Compound, Symmetry, Case, Theory, Remark, Result
CsRbOsO4, I-4, "Ca substituting for Rb, 1 in 4", LDA, doubtful: it includes the strain energy of another functional's geometry, substitution energy -1.88 eV
Mg5Rh6Si, Cmmm, "(010) facet, film thickness 12.9 Å", r2SCAN, -, mean distance to the nearest neighbour 2.550 Å; distance between the film's outermost nuclei 11.31 Å; shortest distance between two atoms 2.432 Å
VCr2, I4/mmm, "(001) surface, 17.2 Å film", r2SCAN, doubtful, work function 3.70 eV
CrIr2Zn, P4/mmm, "point defect H_i[0], 32-atom supercell, referenced to the pure elements", MACE-MPA-0 (machine-learned potential), -, defect formation energy 0.21 eV
LaNiRuGe2, I-4m2, "(100) facet, film thickness 12.2 Å", HISS, -, density of states within about 0.2 eV of the Fermi level 0.260 states/eV per atom
Cu3AgMo2Te8, F222, -, r²SCAN+rVV10, -, energy of formation -0.09 eV/atom
CaB2N3H13, P21/c, "C substituting for N (site 3 of 3), 1 in 12", HSE06+D3, doubtful: two programs disagree under rVV10, largest spin moment on one atom 0.452 μB
HfNb2Mo8, C2/m, "(100) facet, film thickness 7.8 Å", PBEsol, -, density of states within about 0.2 eV of the Fermi level 1.016 states/eV per atom
ordered InTe0.25Se0.375S0.375, Cm, -, rVV10, without LO-TO splitting, top optical phonon 260 cm-1
ZrCo2BSi, I4mm, "point defect Zn_Co, site fraction 1/10", SOGGA, -, density of states within about 0.4 eV of the Fermi level 0.574 states/eV per atom
Sc2VC2, C2/c, "(010) facet, film thickness 19.3 Å", r2SCAN, -, surface energy 2.21 J/m2
BaWN3, C2/m, "point defect P_N (next to 1 N), site fraction 1/18", PBEsol, -, substitution energy 0.46 eV
HgZn4Se3STe, Pm, -, PET-OMat-S+D3(BJ) (machine-learned potential), -, volume 24.1 Å³/atom
Zr2Ni2GeSb, I-42d, "(110) surface, 8.4 Å film", r2SCAN, -, work function 4.16 eV
Rh2Zn, I4/mmm, "point defect In_Zn, site fraction 1/9", PBEsol, -, lattice constant a 2.723 Å; lattice constant c 11.04 Å; mean distance from the doped site to its 12 nearest neighbours 2.723 Å; change in volume per atom 1.771 %
La2Pd5Zn2, P4/mmm, "point defect Zn_i[0], cell size N_atoms = 36", r²SCAN+SOC, -, density of states within about 0.4 eV of the Fermi level 0.396 states/eV per atom